Computed values

At the RPBE level, diffusion of the pair of substitutional Zn and a vacancy on Al sites along the Σ3 (112)[1-10] symmetric tilt grain boundary in L12 Al3Sc (remark: not checked against measurements) shows a segregation energy referenced to the identical defect in bulk Al$_{3}$Sc (negative values favor segregation) of -0.22 eV.